First-principles data

compound & space group & functional & result \\
\hline
SrLaAuSe3 & Pnma & r2SCAN+rVV10 & occupied Se 4p band center relative to the valence band maximum -2.33 eV \\
SrAg2SnSe2S2 & C2 & r2SCAN+rVV10 & occupied Se 4p band center relative to the valence band maximum -3.64 eV; electron occupation of the 3p subshell per sulfur atom 4.9; occupied S 3p band center relative to the valence band maximum -3.95 eV \\